First-principles data

1. 2H-MoS2 (P63/mmc), Cl on S's site next to Nb on Mo's site, 2H polytype, at the measured lattice, charge 0: DFT (r2SCAN) average net Bader charge of 2 sulfur atoms at a distance of 4.1 Å from the defect centre -0.62 e, average net Bader charge of 2 molybdenum atoms at a distance of 4.1 Å from the defect centre 1.23 e
2. α-cristobalite SiO2(101) slab terminated by 2.4 Me3SiO and 2.4 OH groups per nm² of surface, S atom (bonded to O of the surface; accepting 2 H bonds from O) of adsorbed atomic S, coverage 0.61 × 10¹⁴ cm⁻²: r2SCAN on r2SCAN+rVV10 geometries (remark: one of several forms of this termination; at best metastable, as a reacted form is lower; less sure, as electrons probably drifted into a level that the hole pulls down) Bader atomic charge q(S) in the core-hole final state, hole charge counted 0.23 e, ΔN_Bader of the adsorbate (core-hole state minus ground state, overestimates charge transfer) 0.63
3. Pt (Fm-3m), interstitial S, most stable site, S next to 4 Pt: DFT (r2SCAN) (remark: run without spin, though r2SCAN would give the crystal moments) Bader charge on S 0.16 e, volume of the S atom's Bader basin 10.6 Å³
4. zincblende InP (F-43m), H–S defect pair (H_i–S_P), charge 0, atom: S with 4 In at 2.58 to 3.20 Å, part of the defect: DFT (r2SCAN) QTAIM atomic charge of S in the ground state -0.87 e
5. 4H-SiC (P63mc), S–B defect pair (S_C–B_Si), 4H polytype, charge +1, on the Si site with 4 C at 1.88 to 1.89 Å and the C site with 4 Si at 1.88 to 1.90 Å, atom: S with 1 B at 2.07 Å and 3 Si at 2.18 to 2.19 Å, part of the defect: DFT (r2SCAN) QTAIM atomic charge of S in the ground state -1.48 e
6. bare zinc-blende ZnS(110), surface S atom (bonded to Zn, and to Si of the adsorbate; 1.8 Å above the adsorbate-free surface's top heavy atom) beside reacted SiCl4 (split into Cl3Si (on S and Zn) and Cl (on Zn)), coverage 0.82 per nm²: r2SCAN on r2SCAN+rVV10 geometries (remark: other products may be lower) atoms-in-molecules (AIM) charge on S in the ground state -1.15 e, Bader atomic charge q(S) in the core-hole final state, hole charge counted -0.66 e
7. m-HfO2, S–Mg defect pair (S_O–Mg_Hf), charge -2, on the O site with 3 Hf at 2.04 to 2.14 Å, atom: S with 1 Mg at 2.32 Å, 4 Hf at 2.39 to 3.12 Å and 6 O at 2.74 to 2.94 Å, part of the defect: DFT (r2SCAN) QTAIM atomic charge of S in the ground state -1.20 e
8. β-Si3N4 (10-10) surface without adsorbates, S atom (bonded to H and C, and to Si of the surface) of intact adsorbed EtSH, coverage 0.76 × 10¹⁴ cm⁻²: r2SCAN on r2SCAN+rVV10 geometries atoms-in-molecules (AIM) charge on S in the ground state -0.19 e, Bader atomic charge q(S) in the core-hole final state, hole charge counted -0.16 e, ΔN_Bader of the adsorbate (core-hole state minus ground state, overestimates charge transfer) 0.22
9. Ru (P63/mmc), S interstitial migration, rate-limiting transition state for 3D diffusion, S adjacent to 3 Ru: DFT (r2SCAN) Bader charge on S -0.39 e, volume of the S atom's Bader basin 10.6 Å³
10. RhAl (Pm-3m), interstitial S atom (S_i), most favorable position, S surrounded by 2 Al and 4 Rh atoms: DFT (r2SCAN) Bader charge on S -1.28 e, volume of the S atom's Bader basin 15.0 Å³
11. NiSi (Pnma), S migration by the interstitial mechanism, at rest S takes a site of Ni and pushes that atom out, at the highest saddle for diffusion within the (100) plane, S next to 4 Si and 3 Ni, host Ni displaced off the lattice sites: DFT (r2SCAN) Bader charge on S -1.05 e, volume of the S atom's Bader basin 15.5 Å³
12. an extra S atom in amorphous Ti35Al15N50, in one cell, at the highest saddle of the easiest endless path, with nearby atoms Ti 2.33, Ti 2.41, Ti 2.43, Ti 2.60, N 2.61, N 2.66, Ti 2.96 Å away: DFT (r2SCAN) (remark: a learned potential made the glass) S Bader charge -1.04 e, approximate partial atomic volume of sulfur 10.3 Å³, largest displacement of any host atom (here N) 2.14 angstrom